Simulation summary

interstitial N at the metastable form of the coincidence interface of tetragonal MoSi2(110) with O-terminated α-quartz SiO2(0001), most stable site, one solute atom per 1.59 nm², matched at 9:7 surface cells, rotated by 19°, SiO2 strained by 4.4% and 4% by r2SCAN (remark: an idealized interface, with no sites tried inside the SiO2; the partner has distorted; the clean interface may be only metastable; the host has moments that may be an artifact) → solute-to-nearest-Mo distance for the N solute 2.09 Å, volume of the Voronoi polyhedron around the N solute 13.3 Å³